Relaxed structures from a DFT study of interstitial O near the interface of Al2O3 on GaN(0001)

They can include metastable forms and reference structures, such as a clean host or a free molecule. Learned potentials proposed many of the starting structures, and made any amorphous part.

A periodic cell (Al52Ga75H4N75O80, charge +1, net moment 1 μB), relaxed in r2SCAN:
286
Lattice="11.4785 0 0 -0.4415 11.47 0 -0.3313 -0.3754 23.6772" pbc="T T T"
N 7.859 5.496 0.038
N 0.794 10.084 0.036
N 8.747 2.456 0.111
N 2.526 4.003 0.082
N 10.956 4.788 0.138
N 6.543 0.165 0.226
N 0.338 1.688 0.189
N 4.747 6.26 0.172
N 6.961 8.552 0.15
N 3.904 9.353 0.184
N 1.677 7.054 0.272
N 10.039 7.834 0.292
N 9.155 10.892 0.279
Ga 5.164 1.474 0.656
Ga 2.165 2.183 0.682
Ga 7.361 3.735 0.664
Ga 4.323 4.458 0.734
Ga 2.546 10.615 0.732
Ga 8.3 0.731 0.844
Ga 10.477 3.009 0.768
Ga 1.227 5.233 0.816
Ga 9.569 6.008 0.797
Ga 6.554 6.749 0.765
Ga 3.478 7.566 0.814
Ga 0.333 8.359 0.828
Ga 5.666 9.823 0.819
Ga 10.966 11.337 0.788
Ga 8.679 9.089 0.877
N 5.195 1.426 2.654
N 2.126 2.178 2.663
N 10.512 2.978 2.728
N 7.415 3.725 2.667
N 4.329 4.471 2.705
N 6.52 6.786 2.73
N 2.54 10.599 2.7
N 10.95 11.382 2.735
N 8.289 0.694 2.775
N 1.231 5.253 2.795
N 9.598 6.026 2.754
N 3.425 7.547 2.76
N 0.337 8.338 2.768
N 8.712 9.098 2.804
N 5.641 9.848 2.759
Ga 3.451 0.904 3.319
Ga 0.363 1.701 3.346
Ga 5.669 3.191 3.309
Ga 2.574 3.949 3.31
Ga 4.756 6.259 3.343
Ga 6.515 0.172 3.362
Ga 8.738 2.48 3.37
Ga 10.916 4.76 3.38
Ga 7.824 5.497 3.35
Ga 1.656 7.062 3.386
Ga 10.041 7.814 3.385
Ga 6.949 8.566 3.397
Ga 3.869 9.339 3.368
Ga 0.791 10.122 3.389
Ga 9.176 10.888 3.389
N 6.537 0.153 5.315
N 3.487 0.82 5.281
N 0.369 1.715 5.313
N 8.788 2.456 5.333
N 5.755 3.153 5.272
N 2.836 3.695 5.269
N 10.805 4.798 5.346
N 7.783 5.516 5.309
N 4.729 6.259 5.306
N 1.599 7.161 5.346
N 10.027 7.83 5.346
N 6.952 8.582 5.344
N 3.872 9.298 5.325
N 0.77 10.158 5.338
N 9.179 10.886 5.342
Ga 5.216 1.409 5.948
Ga 4.547 4.457 5.947
Ga 11.364 -0.06 5.992
Ga 8.291 0.679 5.968
Ga 2.144 1.963 6.001
Ga 10.536 2.981 5.995
Ga 7.469 3.714 5.964
Ga 9.488 6.075 5.975
Ga 6.494 6.81 5.953
Ga 3.405 7.528 5.964
Ga 0.278 8.427 5.995
Ga 8.712 9.113 5.981
Ga 5.626 9.856 5.963
Ga 2.56 10.555 5.978
Ga 0.873 5.584 6.064
N 2.163 4.322 6.276
N -0.106 -0.077 7.945
N 8.284 0.675 7.924
N 5.177 1.436 7.895
N 2.101 2.102 7.937
N 7.432 3.735 7.917
N 4.407 4.498 7.87
N 9.541 6.057 7.927
N 6.508 6.83 7.897
N 3.383 7.541 7.911
N 0.296 8.361 7.948
N 8.733 9.108 7.931
N 5.613 9.878 7.912
N 2.523 10.596 7.926
N 10.536 2.986 7.954
O 0.983 5.469 8.095
Ga 2.592 3.946 8.31
Ga 5.665 3.197 8.539
Ga 4.753 6.297 8.508
Ga 6.956 8.623 8.537
Ga 6.506 0.195 8.576
Ga 3.446 0.886 8.607
Ga 0.337 1.669 8.644
Ga 8.741 2.444 8.562
Ga 7.785 5.54 8.581
Ga 10.022 7.817 8.61
Ga 3.858 9.348 8.554
Ga 0.763 10.124 8.629
Ga 9.175 10.885 8.599
Ga 10.738 4.765 8.668
Ga 1.642 7.202 8.663
N 2.559 4.002 10.344
N 4.757 6.331 10.418
N 6.466 0.26 10.526
N 3.392 0.919 10.547
N 8.73 2.456 10.494
N 5.614 3.241 10.457
N 7.786 5.54 10.538
N 6.965 8.672 10.466
N 3.837 9.376 10.485
N 9.199 10.892 10.542
N 0.319 1.638 10.619
N 10.835 4.755 10.591
N 1.675 7.057 10.59
N 10.044 7.763 10.555
N 0.779 10.031 10.584
Ga 4.336 4.557 11.028
Ga 1.21 5.219 10.97
Ga 2.105 2.239 11.119
Ga 7.378 3.722 11.067
Ga 6.483 6.875 11.099
Ga 3.479 7.598 11.116
Ga 8.746 9.12 11.121
Ga 5.61 9.931 11.09
Ga 8.262 0.673 11.201
Ga 5.115 1.522 11.212
Ga 10.461 2.924 11.176
Ga 2.518 10.607 11.221
Ga 9.502 6.04 11.313
Ga 0.304 8.258 11.288
Ga -0.529 11.277 11.324
H 8.295 0.615 12.733
O 1.119 5.034 12.805
O 7.314 3.355 12.881
O 4.77 4.79 12.873
O 6.569 7.397 12.856
O 3.881 7.523 12.905
O 9.058 8.965 12.941
O 5.299 10.024 12.895
O 4.692 1.991 12.993
O 1.864 2.473 12.953
O 10.415 3.003 13.098
O -0.263 10.699 13.109
O 2.534 10.8 13.089
O 9.022 6.137 13.155
O 0.207 7.843 13.163
Al 8.127 7.677 13.694
Al 5.616 3.343 13.755
Al 0.567 3.577 13.771
Al 5.283 8.414 13.829
Al 8.739 2.913 13.905
Al 4.048 6.064 13.91
Al 0.858 6.377 13.924
Al 4.123 10.927 13.988
Al 10.556 9.192 14.103
Al 1.131 11.088 14.323
Al 2.968 2.362 14.374
O 2.446 6.187 14.74
O 8.684 1.339 14.76
O -0.251 5.245 14.836
Al 9.365 5.749 14.933
O 6.955 8.639 14.868
O 5.582 0.485 15.004
O 4.153 3.633 14.976
O 4.251 9.443 14.997
O 3.131 0.705 15.148
O 5.076 6.861 15.078
O 9.631 7.642 15.111
O 0.47 0.749 15.213
O 6.674 2.988 15.223
O 8.977 4.043 15.183
O 0.7 9.561 15.229
O 9.446 10.267 15.235
O 1.457 3.096 15.278
Al 10.186 0.522 15.386
Al 7.058 1.187 15.597
O 7.537 5.968 15.672
Al 7.961 9.659 15.95
Al 6.496 7.335 16.143
Al 7.459 4.242 16.286
Al 4.539 0.86 16.496
Al 2.476 6.529 16.474
Al 0.699 2.033 16.609
Al -0.097 5.169 16.643
O 7.265 11.11 16.573
Al 4.328 3.977 16.71
Al 4.096 9.195 16.689
O 10.371 1.562 16.799
O 0.761 6.685 16.801
O 2.651 8.227 16.854
Al 0.955 8.944 16.872
O 9.764 5.847 16.959
Al 9.588 7.626 17.045
O 7.952 8.296 17.099
O 6.173 1.468 17.211
O 3.823 2.374 17.26
O 5.91 4.535 17.358
O 3.196 5.218 17.402
O 5.34 8.074 17.367
O 10.732 8.915 17.44
O 0.168 3.66 17.479
O 4.005 10.787 17.479
O 8.51 3.844 17.766
Al 9.524 2.459 18.018
Al 7.142 0.374 18.087
O 1.548 1.415 18.116
O 1.537 9.818 18.449
Al 9.063 5.37 18.704
O 8.506 1.183 18.751
Al 3.284 2.31 18.944
O 9.675 7.211 19.013
Al 5.071 7.682 19.074
Al 10.286 9.344 19.112
Al 1.553 -0.036 19.17
Al 5.885 4.633 19.186
O 5.92 10.803 19.27
O -0.618 11.055 19.285
Al 0.33 3.496 19.357
O 2.158 3.679 19.384
O 10.713 4.971 19.441
Al 2.92 5.331 19.374
O 4.64 6.011 19.411
O 1.652 6.645 19.434
O 3.749 8.823 19.44
O 8.697 10.139 19.383
Al 4.108 10.661 19.38
O 10.571 2.233 19.457
O 3.398 0.599 19.606
Al 1.938 8.45 19.645
Al 9.882 0.529 19.683
O 4.813 3.259 19.663
O 7.528 5.201 19.705
Al -0.214 6.677 19.831
O 6.502 8.096 19.944
Al 7.126 9.686 19.868
O 0.1 8.51 20.084
O 1.583 -0.295 21.127
O 6.74 2.084 21.342
O 0.531 3.625 21.311
O 3.033 5.155 21.309
O 3.983 10.622 21.336
O 9.344 0.647 21.413
Al 5.24 2.933 21.535
O 5.799 4.768 21.535
O 2.035 8.636 21.471
O 3.409 2.285 21.565
O 8.965 3.861 21.586
Al 7.597 5.13 21.64
O 10.781 6.319 21.569
O 7.245 9.761 21.641
Al 3.162 0.455 21.666
O 8.018 6.918 21.728
O 4.831 7.638 21.743
Al 2.234 3.645 21.85
O 10.028 9.266 21.752
Al 0.475 9.587 21.762
Al 8.352 2.138 21.9
Al 10.611 4.519 21.924
Al 6.631 8.07 21.886
Al 4.476 5.894 21.984
Al 3.662 8.996 22.001
Al 9.623 7.53 22.142
Al 8.768 10.486 22.133
H -0.023 1.296 22.845
H 6.251 -0.245 22.882
H 1.338 6.691 22.927
N 3.094 0.5 23.647
N 5.269 2.856 23.648

A periodic cell (Al52Ga75H4N75O80, charge +1, net moment 1 μB), relaxed in r2SCAN:
286
Lattice="11.4785 0 0 -0.4415 11.47 0 -0.3313 -0.3754 23.6772" pbc="T T T"
N 7.862 5.494 0.033
N 0.798 10.086 0.032
N 8.743 2.452 0.101
N 2.531 4 0.075
N 10.956 4.784 0.122
N 6.968 8.55 0.149
N 6.546 0.166 0.226
N 0.337 1.679 0.169
N 4.757 6.263 0.151
N 3.912 9.361 0.181
N 1.687 7.058 0.25
N 10.046 7.832 0.286
N 9.159 10.885 0.282
Ga 5.167 1.476 0.657
Ga 2.162 2.177 0.666
Ga 10.478 2.999 0.746
Ga 7.363 3.733 0.662
Ga 4.33 4.464 0.718
Ga 2.551 10.619 0.732
Ga 8.305 0.728 0.843
Ga 1.228 5.237 0.788
Ga 9.574 6.005 0.787
Ga 6.56 6.747 0.762
Ga 3.492 7.569 0.796
Ga 0.341 8.358 0.817
Ga 5.675 9.823 0.819
Ga 10.97 11.333 0.788
Ga 8.687 9.082 0.88
N 2.118 2.169 2.636
N 5.195 1.433 2.653
N 10.508 2.959 2.703
N 7.412 3.723 2.668
N 4.341 4.484 2.679
N 9.608 6.019 2.741
N 6.534 6.783 2.728
N 3.45 7.558 2.738
N 2.547 10.607 2.702
N 10.958 11.372 2.735
N 8.295 0.687 2.774
N 1.238 5.253 2.752
N 0.351 8.334 2.756
N 8.727 9.087 2.806
N 5.655 9.849 2.759
Ga 3.445 0.918 3.323
Ga 0.361 1.693 3.343
Ga 5.661 3.202 3.314
Ga 2.595 3.931 3.264
Ga 10.918 4.738 3.334
Ga 4.768 6.265 3.341
Ga 1.683 7.069 3.342
Ga 6.516 0.178 3.358
Ga 8.736 2.476 3.363
Ga 7.839 5.494 3.352
Ga 10.06 7.801 3.384
Ga 6.961 8.563 3.399
Ga 3.879 9.349 3.363
Ga 0.8 10.113 3.393
Ga 9.184 10.88 3.391
N 2.61 3.913 5.214
N 6.529 0.169 5.311
N 3.441 0.909 5.289
N 0.357 1.696 5.313
N 8.761 2.465 5.327
N 5.67 3.204 5.281
N 10.934 4.746 5.313
N 7.85 5.512 5.311
N 4.754 6.277 5.306
N 1.663 7.049 5.313
N 10.064 7.803 5.342
N 6.969 8.578 5.345
N 3.87 9.334 5.321
N 0.785 10.101 5.342
N 9.191 10.876 5.343
Ga 1.276 5.21 5.605
Ga 5.2 1.431 5.937
Ga 2.124 2.168 5.945
Ga 7.425 3.729 5.944
Ga 4.347 4.477 5.896
Ga 6.526 6.79 5.944
Ga 3.429 7.55 5.95
Ga 11.392 -0.083 5.986
Ga 8.296 0.675 5.954
Ga 10.524 2.965 5.982
Ga 9.606 6.027 5.966
Ga 0.337 8.322 5.987
Ga 8.743 9.09 5.973
Ga 5.638 9.859 5.951
Ga 2.551 10.609 5.964
O 1.614 4.853 7.489
N -0.091 -0.057 7.946
N 8.292 0.665 7.911
N 5.186 1.435 7.89
N 2.126 2.116 7.92
N 7.447 3.735 7.902
N 4.395 4.479 7.852
N 9.523 6.058 7.923
N 6.496 6.824 7.892
N 3.397 7.56 7.909
N 0.301 8.389 7.945
N 8.748 9.101 7.926
N 5.628 9.877 7.901
N 2.533 10.594 7.919
N 10.525 2.975 7.955
N 0.859 5.589 8.336
Ga 5.701 3.199 8.507
Ga 4.742 6.29 8.502
Ga 6.967 8.617 8.522
Ga 3.879 9.357 8.546
Ga 6.519 0.189 8.557
Ga 3.454 0.863 8.586
Ga 0.352 1.689 8.645
Ga 8.739 2.428 8.552
Ga 2.809 3.75 8.58
Ga 7.773 5.544 8.568
Ga 10.036 7.811 8.606
Ga 0.767 10.145 8.621
Ga 9.188 10.883 8.585
Ga 10.64 4.731 8.719
Ga 1.675 7.303 8.711
N 5.623 3.254 10.432
N 4.759 6.328 10.422
N 6.481 0.251 10.504
N 3.397 0.928 10.539
N 8.732 2.449 10.489
N 2.583 3.988 10.472
N 7.788 5.541 10.532
N 6.977 8.67 10.454
N 3.849 9.38 10.485
N 9.21 10.891 10.532
N 0.337 1.648 10.637
N 10.809 4.742 10.646
N 1.689 7.083 10.646
N 10.058 7.758 10.56
N 0.79 10.038 10.583
Ga 1.192 5.239 10.992
Ga 7.386 3.721 11.064
Ga 4.38 4.567 11.086
Ga 6.492 6.881 11.09
Ga 3.495 7.607 11.135
Ga 8.757 9.119 11.112
Ga 5.627 9.93 11.079
Ga 8.268 0.666 11.192
Ga 5.145 1.52 11.18
Ga 2.114 2.208 11.216
Ga 10.454 2.909 11.2
Ga 2.531 10.615 11.219
Ga 9.492 6.043 11.331
Ga 0.307 8.275 11.314
Ga -0.524 11.279 11.317
H 8.299 0.603 12.723
O 1.109 5.037 12.827
O 6.575 7.404 12.848
O 4.778 1.95 12.947
O 7.315 3.371 12.881
O 4.773 4.786 12.917
O 3.888 7.521 12.92
O 9.065 8.969 12.936
O 5.322 10.013 12.888
O 1.842 2.472 13.04
O 10.393 2.989 13.117
O -0.257 10.706 13.102
O 2.546 10.834 13.093
O 9.007 6.14 13.165
O 0.206 7.858 13.194
Al 8.128 7.687 13.692
Al 5.604 3.312 13.757
Al 0.511 3.604 13.805
Al 5.293 8.404 13.832
Al 8.714 2.909 13.915
Al 4.037 6.071 13.937
Al 0.844 6.381 13.946
Al 4.151 10.915 13.958
Al 10.557 9.204 14.104
Al 1.128 11.136 14.317
Al 2.854 2.403 14.522
O 8.651 1.33 14.758
O -0.283 5.231 14.827
O 2.432 6.194 14.764
Al 9.336 5.747 14.942
O 6.959 8.635 14.872
O 5.539 0.486 15.016
O 4.127 3.607 14.996
O 4.247 9.438 14.987
O 5.082 6.865 15.082
O 9.639 7.639 15.117
O 3.058 0.739 15.204
O 0.423 0.788 15.182
O 6.662 2.984 15.228
O 8.975 4.029 15.201
O 0.705 9.624 15.24
O 9.437 10.256 15.234
Al 10.148 0.513 15.377
O 1.374 3.146 15.356
Al 7.028 1.177 15.604
O 7.527 5.954 15.67
Al 7.956 9.652 15.964
Al 6.499 7.328 16.149
Al 7.456 4.231 16.302
Al 4.505 0.85 16.508
Al 2.428 6.506 16.51
Al 0.631 1.989 16.64
Al -0.147 5.085 16.638
O 7.248 11.105 16.575
Al 4.339 3.972 16.73
Al 4.072 9.173 16.677
O 10.328 1.468 16.839
O 0.744 6.537 16.877
O 2.595 8.226 16.85
Al 0.973 9.086 16.895
O 9.736 5.834 16.961
Al 9.615 7.62 17.041
O 7.964 8.28 17.1
O 6.147 1.457 17.216
O 3.806 2.374 17.274
O 5.917 4.531 17.372
O 3.221 5.22 17.417
O 5.327 8.067 17.363
O 10.761 8.913 17.443
O 0.019 3.576 17.509
O 3.98 10.768 17.47
O 8.502 3.83 17.78
Al 9.548 2.464 18.035
Al 7.138 0.381 18.094
O 1.514 1.4 18.12
O 1.554 9.856 18.474
Al 9.06 5.367 18.703
O 8.491 1.195 18.768
Al 3.291 2.322 18.964
O 9.694 7.224 19.007
Al 5.071 7.683 19.076
Al 10.272 9.319 19.123
Al 1.534 -0.019 19.205
Al 5.889 4.64 19.203
O 5.906 10.801 19.261
O -0.629 11.032 19.309
Al 0.311 3.476 19.384
O 2.135 3.68 19.358
Al 2.923 5.325 19.375
O 4.644 6.015 19.428
O 3.745 8.819 19.431
O 8.682 10.131 19.361
Al 4.093 10.66 19.368
O 10.563 2.206 19.5
O 10.706 4.965 19.454
O 1.668 6.647 19.452
O 3.393 0.608 19.604
Al 9.864 0.509 19.683
O 4.804 3.27 19.664
O 7.532 5.213 19.706
Al 1.942 8.45 19.651
Al -0.197 6.672 19.82
O 6.504 8.096 19.939
Al 7.114 9.691 19.867
O 0.113 8.508 20.081
O 1.581 -0.281 21.136
O 6.734 2.079 21.328
O 0.534 3.622 21.312
O 3.038 5.143 21.302
O 3.982 10.625 21.325
O 9.329 0.632 21.415
Al 5.241 2.932 21.541
O 5.805 4.766 21.523
O 2.04 8.649 21.472
O 3.406 2.287 21.554
O 8.962 3.857 21.579
Al 7.602 5.13 21.642
O 10.788 6.321 21.561
O 7.241 9.76 21.639
Al 3.167 0.458 21.667
O 8.022 6.919 21.726
O 4.834 7.644 21.738
O 10.026 9.265 21.739
Al 0.476 9.592 21.76
Al 8.347 2.131 21.888
Al 2.235 3.644 21.855
Al 10.607 4.52 21.91
Al 6.635 8.07 21.885
Al 4.481 5.897 21.964
Al 3.668 9.005 22.001
Al 9.628 7.528 22.136
Al 8.765 10.479 22.139
H -0.025 1.276 22.825
H 6.254 -0.242 22.882
H 1.35 6.706 22.906
N 3.101 0.5 23.64
N 5.272 2.855 23.636

A periodic cell (Al52Ga75H4N75O80, charge +1, net moment 1 μB), relaxed in r2SCAN:
286
Lattice="11.4785 0 0 -0.4415 11.47 0 -0.3313 -0.3754 23.6772" pbc="T T T"
N 7.843 5.495 0.025
N 0.787 10.087 0.032
N 8.723 2.451 0.092
N 2.516 4.003 0.081
N 10.94 4.784 0.117
N 6.955 8.553 0.148
N 6.528 0.169 0.225
N 0.33 1.678 0.169
N 4.74 6.263 0.155
N 3.898 9.364 0.184
N 1.674 7.06 0.25
N 10.034 7.836 0.281
N 9.147 10.886 0.282
Ga 5.15 1.481 0.663
Ga 2.149 2.185 0.682
Ga 10.461 2.993 0.729
Ga 7.344 3.734 0.656
Ga 4.309 4.467 0.732
Ga 2.537 10.624 0.737
Ga 8.288 0.727 0.838
Ga 1.212 5.24 0.788
Ga 9.554 6.01 0.772
Ga 6.543 6.75 0.76
Ga 3.478 7.572 0.799
Ga 0.329 8.36 0.816
Ga 5.661 9.826 0.819
Ga 10.958 11.333 0.789
Ga 8.674 9.083 0.878
N 5.174 1.439 2.659
N 2.102 2.189 2.657
N 10.484 2.944 2.681
N 7.386 3.724 2.662
N 4.308 4.49 2.699
N 9.579 6.027 2.72
N 6.513 6.788 2.725
N 3.434 7.564 2.74
N 2.531 10.618 2.708
N 10.947 11.371 2.737
N 8.275 0.682 2.767
N 1.211 5.259 2.751
N 0.339 8.336 2.755
N 8.715 9.088 2.805
N 5.641 9.852 2.758
Ga 3.425 0.93 3.336
Ga 0.344 1.693 3.343
Ga 8.71 2.473 3.348
Ga 5.635 3.209 3.321
Ga 2.56 3.954 3.306
Ga 10.877 4.73 3.289
Ga 7.817 5.496 3.342
Ga 4.752 6.272 3.348
Ga 1.671 7.07 3.344
Ga 6.497 0.181 3.357
Ga 10.048 7.8 3.377
Ga 6.948 8.566 3.397
Ga 3.864 9.358 3.363
Ga 0.787 10.112 3.398
Ga 9.171 10.881 3.388
N 10.849 4.717 5.234
N 6.507 0.175 5.309
N 3.413 0.936 5.305
N 0.344 1.692 5.313
N 8.721 2.452 5.309
N 5.632 3.218 5.287
N 2.545 3.971 5.29
N 7.822 5.511 5.299
N 4.744 6.288 5.31
N 1.661 7.046 5.315
N 10.062 7.796 5.338
N 6.964 8.583 5.344
N 3.86 9.352 5.319
N 9.183 10.874 5.342
N 0.778 10.094 5.35
Ga 1.159 5.235 5.607
Ga 8.278 0.665 5.948
Ga 5.18 1.441 5.943
Ga 10.483 2.941 5.95
Ga 7.399 3.728 5.936
Ga 4.318 4.499 5.921
Ga 9.579 6.019 5.938
Ga 6.517 6.795 5.942
Ga 5.632 9.865 5.949
Ga 11.387 -0.088 5.987
Ga 2.096 2.202 5.973
Ga 3.43 7.566 5.951
Ga 0.339 8.309 5.99
Ga 8.745 9.085 5.97
Ga 2.541 10.625 5.971
O 0.661 5.113 7.491
N -0.068 -0.084 7.948
N 8.288 0.638 7.904
N 5.179 1.444 7.897
N 2.105 2.211 7.946
N 10.474 2.894 7.924
N 7.441 3.729 7.893
N 4.396 4.503 7.87
N 9.529 6.037 7.902
N 6.525 6.829 7.889
N 3.479 7.624 7.905
N 8.783 9.082 7.924
N 5.656 9.888 7.899
N 2.537 10.626 7.926
N 0.357 8.307 7.954
N 1.689 5.395 8.321
Ga 8.707 2.395 8.545
Ga 5.69 3.211 8.508
Ga 4.777 6.311 8.507
Ga 6.993 8.62 8.518
Ga 3.908 9.404 8.55
Ga 6.518 0.194 8.558
Ga 3.432 0.913 8.593
Ga 0.354 1.675 8.646
Ga 10.59 4.654 8.625
Ga 7.78 5.536 8.561
Ga 10.07 7.778 8.6
Ga 0.787 10.106 8.622
Ga 9.203 10.871 8.579
Ga 2.786 3.844 8.668
Ga 1.776 7.283 8.716
N 5.658 3.254 10.431
N 4.793 6.325 10.43
N 7.005 8.667 10.45
N 6.506 0.251 10.503
N 3.414 0.925 10.546
N 8.758 2.448 10.481
N 10.893 4.741 10.525
N 7.826 5.532 10.524
N 3.876 9.387 10.49
N 9.233 10.886 10.525
N 0.369 1.642 10.64
N 2.659 3.952 10.593
N 10.09 7.751 10.552
N 0.814 10.027 10.585
N 1.728 7.077 10.653
Ga 1.258 5.224 10.991
Ga 7.414 3.715 11.065
Ga 4.432 4.561 11.12
Ga 6.53 6.876 11.09
Ga 3.535 7.61 11.14
Ga 8.786 9.113 11.104
Ga 5.658 9.929 11.076
Ga 8.295 0.664 11.189
Ga 5.169 1.521 11.173
Ga 10.49 2.914 11.165
Ga 2.553 10.615 11.223
Ga 2.147 2.194 11.266
Ga 9.541 6.032 11.296
Ga 0.34 8.265 11.311
Ga -0.501 11.275 11.311
H 8.332 0.605 12.72
O 1.066 5.039 12.817
O 6.611 7.393 12.848
O 4.811 1.948 12.933
O 7.329 3.367 12.881
O 4.819 4.796 12.944
O 3.917 7.518 12.925
O 9.093 8.97 12.929
O 5.36 10 12.888
O 1.827 2.458 13.085
O 10.391 3.012 13.082
O 9.051 6.13 13.14
O -0.235 10.718 13.1
O 2.571 10.845 13.102
O 0.227 7.869 13.196
Al 8.166 7.681 13.686
Al 5.612 3.306 13.761
Al 0.495 3.61 13.81
Al 5.327 8.389 13.834
Al 8.726 2.902 13.901
Al 4.052 6.07 13.947
Al 0.841 6.38 13.945
Al 4.184 10.891 13.943
Al 10.58 9.219 14.095
Al 1.141 11.163 14.324
Al 2.819 2.421 14.579
O 8.649 1.328 14.756
O -0.285 5.227 14.826
O 2.435 6.189 14.755
Al 9.343 5.733 14.931
O 6.977 8.626 14.868
O 5.524 0.487 15.014
O 4.116 3.607 15.001
O 4.27 9.427 14.983
O 5.097 6.862 15.089
O 9.644 7.624 15.107
O 0.407 0.805 15.177
O 3.024 0.758 15.238
O 6.656 2.981 15.234
O 8.984 4.014 15.197
O 0.712 9.648 15.243
O 9.443 10.249 15.23
Al 10.138 0.506 15.382
O 1.34 3.172 15.389
Al 7.019 1.175 15.602
O 7.537 5.943 15.659
Al 7.962 9.647 15.964
Al 6.515 7.321 16.15
Al 7.462 4.225 16.302
Al 4.492 0.845 16.508
Al 2.426 6.497 16.507
Al -0.15 5.058 16.634
O 7.248 11.101 16.569
Al 0.609 1.978 16.653
Al 4.346 3.971 16.734
Al 4.075 9.163 16.672
O 2.588 8.223 16.84
O 10.316 1.436 16.859
O 0.748 6.498 16.885
Al 0.98 9.11 16.896
O 9.739 5.823 16.962
Al 9.625 7.607 17.032
O 7.974 8.271 17.096
O 6.138 1.447 17.213
O 3.802 2.376 17.274
O 5.921 4.533 17.374
O 3.227 5.22 17.416
O 5.333 8.065 17.363
O 10.77 8.902 17.437
O -0.031 3.553 17.525
O 3.971 10.76 17.464
O 8.498 3.825 17.782
Al 9.554 2.465 18.04
Al 7.135 0.379 18.091
O 1.506 1.4 18.126
O 1.554 9.861 18.478
Al 9.055 5.363 18.703
O 8.482 1.198 18.771
Al 3.276 2.322 18.961
O 9.694 7.222 19.004
Al 5.065 7.682 19.073
Al 10.264 9.31 19.117
Al 1.525 -0.019 19.212
Al 5.881 4.642 19.205
O 2.119 3.683 19.349
O 5.897 10.799 19.258
O -0.637 11.025 19.306
Al 0.298 3.471 19.399
Al 2.917 5.323 19.374
O 4.636 6.017 19.43
O 3.739 8.817 19.429
O 8.673 10.126 19.351
Al 4.084 10.659 19.364
O 10.556 2.196 19.516
O 10.695 4.96 19.47
O 1.664 6.646 19.455
O 3.386 0.609 19.604
Al 9.853 0.502 19.68
O 4.787 3.276 19.662
O 7.525 5.215 19.705
Al 1.936 8.449 19.653
Al -0.2 6.67 19.821
O 6.495 8.096 19.941
Al 7.105 9.69 19.866
O 0.107 8.508 20.08
O 1.57 -0.278 21.139
O 6.714 2.082 21.326
O 0.526 3.621 21.318
O 3.028 5.139 21.302
O 3.971 10.626 21.326
O 9.312 0.628 21.412
Al 5.223 2.937 21.539
O 5.793 4.768 21.519
O 2.031 8.65 21.473
O 3.391 2.288 21.554
O 8.948 3.857 21.576
Al 7.59 5.132 21.64
O 10.781 6.325 21.563
O 7.232 9.76 21.637
Al 3.157 0.459 21.671
O 8.013 6.92 21.725
O 4.822 7.645 21.741
O 10.017 9.268 21.736
Al 0.466 9.593 21.76
Al 8.33 2.13 21.879
Al 2.224 3.644 21.865
Al 10.594 4.522 21.903
Al 6.624 8.07 21.885
Al 4.468 5.898 21.967
Al 3.657 9.006 22.005
Al 9.619 7.532 22.132
Al 8.755 10.479 22.14
H -0.015 1.27 22.824
H 6.23 -0.237 22.881
H 1.337 6.708 22.907
N 3.085 0.506 23.647
N 5.251 2.86 23.64
